Simulation summary

amorphous SiO2 with 4.1 F per nm², etch step (*O)SiF3 + H2O(g) → *OH + SiF3(OH)(g) (H2O breaking the last Si-O back bond; once the site has reacted with 1 HF), at the Si that starts bonded to F at 1.56, F at 1.57, F at 1.57 and O at 1.61 Å, whose 1.61 Å bond breaks, 1.45 nm² cell by r²SCAN+rVV10 (remark: one patch of a glass that a learned potential made; one site of one small amorphous model; the surface is metastable, as it has a lower form) → Si-O distance at the transition state (a bond that the reaction forms) 1.72 Å, O-H distance at the transition state (a bond that the reaction forms) 1.31 Å, scissile O–H bond length in the transition structure 1.12 angstrom, scissile Si–O bond length in the transition structure 2.07 angstrom, lower limit of the transition-state imaginary vibrational frequency 832 cm-1
Si0.5Ge0.5(100)-2×1 with one H saturating the dangling bond of each dimer atom, etch step (*Ge)(*Si)Si(OH)2 + H2O(g) → (*Si)Si(OH)3 + *GeH (H2O breaking the Si-Ge back bond; once the site has reacted with 1 H2O), at the Si that starts bonded to O at 1.64, O at 1.65, Si at 2.36 and Ge at 2.40 Å, whose 2.40 Å bond breaks, 1.22 nm² cell by r²SCAN+rVV10 (remark: one random arrangement of the alloy) → Si-O distance at the transition state (a bond that the reaction forms) 1.82 Å, Ge-H distance at the transition state (a bond that the reaction forms) 2.34 Å, scissile O–H bond length in the transition structure 0.98 angstrom, scissile Si–Ge bond length in the transition structure 3.10 angstrom
mono-H-terminated Si(100)-(2×1) (one H bonded to each dimer atom), etch step (*Si)2(*SiH)SiH + H2O(g) → (*Si)(*SiH)SiH(OH) + *SiH (H2O breaking the Si-Si back bond), 1.18 nm² slab cell by r²SCAN+rVV10 → Si-O separation at the saddle point (bond formed in the reaction) 1.83 angstrom, Si-H separation at the saddle point (bond formed in the reaction) 1.98 angstrom, r(O-H) at the TS, bond broken 1.08 angstrom, Si···Si separation in the transition state, a bond that is broken 3.05 angstrom, lower limit of the imaginary vibrational frequency at the transition state 361 cm-1
β-Si3N4(0001) with 6.0 NH2 and 6.0 NH per nm², etch step (*N)2(*NH)SiF + H2O(g) → (*N)2SiF(OH)···*NH2 (H2O adding across the Si-N back bond (to *NH)), 1.50 nm² cell by r²SCAN+rVV10 → Si-O separation at the saddle point (bond formed in the reaction) 1.91 angstrom, N-H separation at the saddle point (bond formed in the reaction) 1.32 angstrom, r(O-H) at the TS, bond broken 1.15 angstrom, lower limit of the imaginary vibrational frequency at the transition state 985 cm-1